- HfSSe (P2/m): PBE+D3(BJ) (remark: without LO-TO splitting) maximum zone-center phonon frequency (no LO-TO splitting) 311 1/cm